DFT results

HSE06//r2SCAN+rVV10 gives the reaction O(surface) + H2S(g) → S(surface) + H2O(g) on initially bare rutile GeO2(110), after replacing 1.9 O per nm² by S (1.07 nm² cell) (remark: not checked against measurements; sensitive to the slab's thickness) a mean reaction energy (from zero up to this coverage) of 0.02 eV and a mean reaction energy (from 0.9 per nm² up to this coverage) of 0.08 eV. HSE06 on r2SCAN geometries gives an In atom (neighbours O at 2.02, 2.02, 2.13 and 2.17 Å; nearest metal Zn at 3.23 Å; 2.23 Å from the defect) at an O vacancy (charge +2; the missing O was bonded to 2 In and 2 Zn; nearest metals Zn at 2.1 Å, In at 2.2 Å, In at 2.4 Å, Zn at 3.1 Å and In at 3.8 Å) in amorphous InGaZnO_x (In/Ga/Zn molar ratio 3/1/1) (remark: such values missed their lab check, which had only other elements; a learned potential made the glass) a quadrupole coupling C_Q of ¹¹⁵In of -378 MHz and a field-gradient asymmetry η of 0.70. RPBE//rev-vdW-DF2 gives Al(C2H5)3 on Al/Ni-terminated NiAl(110) with preadsorbed acac (2.4 nm⁻²) (1.64 nm² cell, acac: acetylacetonate) (remark: the same calculation in rev-vdW-DF2 missed its lab check on clean surfaces; the clean surface's cell may differ in width; it binds differently on the clean surface) a change in adsorption energy from the clean surface (positive if weaker) of 2.53 eV. r²SCAN gives S bound to the W vacancy in tetragonal WSi2 (I4/mmm) (S coordinated by 5 Si, vacancy formation energy included, S from H2S releasing H2, removed W referenced to elemental W) (remark: not checked against measurements; vacancy energies converge slowly with the cell's size in this crystal) a solution energy (without zero-point energy) of 5.52 eV and a solution energy (with zero-point energy) of 5.44 eV. HSE gives F_i in a supercell of m-ZrO2(010) between TiN(001) electrode slabs with an added 5.5 O per nm² (N = 9.2×10¹³ cm⁻², inside the electrode at 2.4 Å from interface 1) (remark: one site in one model; the defect moves or rebonds away from this site; another form of the defect shifts it differently; only its sign was checked against measurements) a shift of the electron barrier (positive if the effective work function rises) of 0.01 eV. HSE gives a Si vacancy near the interface of HfO2 on Si(001) (0.3 Å into the Si from interface 2, the lower (001) face of Si against HfO2, at a site bonded to 2 O + 2 Si) (remark: one site in one model; one charge is only metastable; includes a wider rearrangement of the stack; this method missed its lab check) a transition level above valence band of Si (0/-1) of 1.31 eV, a transition level below conduction band of Si (0/-1) of -0.18 eV, a transition level above valence band of amorphous HfO2 (0/-1) of 4.17 eV and a transition level below conduction band of amorphous HfO2 (0/-1) of 1.38 eV. rev-vdW-DF2//r2SCAN+rVV10 predicts that CF2 adsorbed on bare amorphous Al2O3 (coverage 0.90 per nm², intact) (remark: not checked against measurements; one small patch, and a learned potential made the glass; at best metastable, as a reacted form is lower in r2SCAN+rVV10) has an adsorption energy (negative if bound) of -1.55 eV. ωB97M-V//ωB97X-D3(BJ) predicts that ion-pair production in the gas phase (e + Fe(CO)4(PF3) → CO⁺ + Fe(CO)3(PF3)⁻ + e) (remark: not checked against measurements; the double hybrid and the other functionals disagree) has a thermochemical threshold energy at 0 K of 13.39 eV. RPBE//r2SCAN+rVV10 gives the reaction H* + H* → H2(g) (recombinative desorption; both atoms leave one Si atom) with both atoms from the first of two neighbouring top atoms that aren't dimerised (SiH-H and SiH-H) on hydrogen-terminated Si(001)-2×1 surface, in-plane strain +1.5% (positive = tensile) (cell cross-section 2.44 nm² parallel to the surface) (remark: r2SCAN+rVV10 missed its lab check on barriers) an activation barrier (largest rise from a minimum to a saddle) of 1.90 eV and a reverse barrier (largest rise from a minimum to a saddle) of 0.13 eV. r2SCAN+rVV10 predicts that a surface In atom (bonded to 3 P, and to N of the adsorbate; 0.3 Å below the adsorbate-free surface's top heavy atom) beside intact adsorbed SiMe3(NMe2) on pristine InP(110) (0.68 nm⁻² coverage) has a shortest bond length In-P of 2.53 Å, a longest bond length In-P of 2.60 Å and a bond length In-N (to the adsorbate) of 2.39 Å. r²SCAN predicts that an NbOI2-type monolayer of HfOBr2 (relaxed from a polar start) (remark: the same calculation in r2SCAN+rVV10 missed its lab check; it has no polar well) has a polar displacement of the metals along the metal-oxygen chain axis of 0.000 Å. r²SCAN predicts that cubic InAs (F-43m) ((111)[-1-12] shear loading, all other σij = 0) has a stiffness of the softest long-wavelength acoustic wave (at 28% shear strain) of 0.9 GPa. HISS predicts that a Si vacancy near the interface of pseudomorphic Si0.5Ge0.5 on Si(001) (2.1 Å into the Si0.5Ge0.5 from interface 1, at a site bonded to 1 Ge + 3 Si, Fermi level at the VBM of Si0.5Ge0.5, against Si) (remark: one site in one model; not checked against measurements) has a formation energy (charge 0) of 3.93 eV, a formation energy (charge -1) of 4.42 eV and a formation energy (charge -2) of 5.33 eV. HSE06 on r2SCAN geometries predicts that an O atom (bonded to 2 In and 1 Ga; 3.92 Å from the defect) at an O vacancy (charge +2; the missing O was bonded to 3 In and 1 Ga; nearest metals In at 2.0 Å, In at 2.2 Å, Ga at 2.4 Å, In at 2.8 Å and Zn at 3.6 Å) in amorphous InGaZnO4 of low density (4.75 g/cm³) (remark: such values missed their lab check; a learned potential made the glass; includes a lasting rearrangement of the glass) has a quadrupole coupling C_Q of ¹⁷O of 5.23 MHz. HSE06 at r2SCAN's lattice predicts that a nitrogen–vacancy defect pair (N_O–V_O) in cuprite (Cu2O) (net charge 0, Cs with pseudo-C2v symmetry) has a mean distance from N to 4 Cu neighbours (for the defect's N) of 1.806 Å. r²SCAN gives a vacancy of As next to interstitial H in zinc-blende AlAs (F-43m) (charge +2, C3v symmetry, local vibrational mode: the highest of 3, mainly a stretch of Al-H) a harmonic wavenumber of 1535 cm-1, a harmonic wavenumber (64-site cell, one k-point) of 1531 cm-1 and a harmonic wavenumber (D in place of the defect's H) of 1104 cm-1. r²SCAN gives an O atom (bonded to 3 In; 2.83 Å from the defect) at an O vacancy holding one H (charge +1; as H on metal; the missing O was bonded to 4 In; nearest metals In at 2.1 Å, In at 2.1 Å, In at 2.4 Å, In at 2.5 Å and In at 3.5 Å) in amorphous In2O3 (remark: such values missed their lab check; a learned potential made the glass) a quadrupole coupling C_Q of ¹⁷O of 4.85 MHz and a field-gradient asymmetry η of 0.60. r2SCAN+rVV10 predicts that the reaction Ti(NMe2)4 → Ti(NMe2)3* + NMe2* (dissociative adsorption) on bare Ta(110) (1.23 nm² cell) has a Ti-N distance at the transition state (a bond that the reaction breaks) of 2.75 Å and a lower bound on the transition state's imaginary frequency of 82 cm-1. ωB97M-V/SMD//B3LYP-D4 predicts that the second transition state in the aqueous oxidation of the Ge-Si bond of GeH2F-SiH3 (a cluster model of SiGe) by peracetic acid (3 further explicit waters, etchant at 1 mol/L, multistep oxidation; at this point: Ge-O forms, Ge-Si breaks, O-O breaks and H transfer) has a Ge-Si Wiberg bond order (bond to the leaving group) of 0.72, an intrinsic atomic orbital charge on the central Ge of 0.58 e, an intrinsic atomic orbital charge on the leaving Si of 0.70 e and a Ge-O Wiberg bond order (forming bond) of 0.15. r²SCAN gives an O atom (bonded to 3 In and 1 Ga; 3.57 Å from the defect) at interstitial H (charge +1; as a hydroxyl; nearest metals In at 2.6 Å, In at 2.6 Å, Ga at 2.6 Å, Ga at 2.7 Å and In at 3.0 Å) in amorphous InGaZnO_x (In/Ga/Zn molar ratio 3/2/1) (remark: not checked against measurements; a learned potential made the glass; without the cell's charged background, about 0.2 eV higher per unit of positive charge; with the core hole its sign may differ) an initial-state O 1s binding-energy shift (relative to its element's mean in the defect-free film) of 0.83 eV and an initial-state O 1s binding-energy shift (relative to the same atom without the defect) of 0.20 eV. TASK on r2SCAN+rVV10 geometries predicts that a short-circuited Pd(110)/wurtzite Al0.67Sc0.33N(0001)/Pd(110) capacitor (monodomain ferroelectric 8 cation layers thick, fcc Pd strained to be commensurate with it, less abundant cation ordered into zigzag chains, sharp interfaces) (remark: the same calculation in HSE06 missed its lab check; the electrode is strained by up to 5.6%; an electrode reconstructed) has an electron barrier (interface that the polarization points away from) of 2.74 eV, an electron barrier (interface that the polarization points toward) of 1.85 eV, a hole barrier (interface that the polarization points away from) of 0.94 eV and a hole barrier (interface that the polarization points toward) of 1.82 eV. LAK ΔSCF on r2SCAN geometries gives an O atom (neighbours Ga at 2.01 Å (which has 4 O), Zn at 2.07 Å (4 O), In at 2.18 Å (4 O), In at 2.25 Å (6 O); 1.93 Å from the defect) at an O vacancy with one H 4.2 Å away (charge -1; as H on metal; the missing O was bonded to 2 In and 2 Ga; the metals nearest to the vacant site are In at 1.6 Å, Zn at 1.8 Å, Ga at 1.9 Å, Ga at 3.1 Å and Ga at 3.6 Å) in amorphous In-Ga-Zn oxide (In:Ga:Zn = 2:3:1) (remark: not checked against measurements; a learned potential made the glass; it may ionize in a larger cell; metals trap two of the electrons, and in HSE06 such forms are almost never as stable as charge +1; without the cell's charged background, about 0.2 eV higher per unit of positive charge) a core-level O 1s binding-energy shift (relative to its element's mean in the defect-free film) of -1.15 eV. LAK on r2SCAN geometries gives an In atom (bonded to 6 O at 2.05 to 2.60 Å) in amorphous In-Ga-Zn oxide (In:Ga:Zn = 1:3:6) (defect-free, quenched sample 5) (remark: such values missed their lab check, which had only other elements; a learned potential made the glass) a quadrupole coupling C_Q of ¹¹⁵In of -331 MHz. LAK on r2SCAN geometries predicts that a Ga atom (neighbours O at 1.78, 1.93 and 2.11 Å; nearest metal Ga at 2.99 Å; 2.85 Å from the defect) with the most spin in its sphere at an O vacancy holding one H (charge 0; as H on metal; the missing O was bonded to 1 In and 2 Ga; nearest metals Ga at 1.7 Å, In at 2.2 Å, Ga at 2.9 Å, Ga at 3.2 Å and Ga at 3.6 Å) in amorphous InGaZnO_x (In/Ga/Zn molar ratio 1/4/1) (remark: a learned potential made the glass; it may ionize in a larger cell; this form is never the stable one in HSE06) has a net s spin on the atom (in its PAW sphere) of 0.163 electrons, a net p spin on the atom (in its PAW sphere) of 0.080 electrons and a net d spin on the atom (in its PAW sphere) of 0.009 electrons.